Formula & Symmetry & Functional & Hole effective mass along the b axis [mₑ] \\
\hline
CaEuI$_4$ & #10 & r2SCAN+rVV10 & 9.8 \\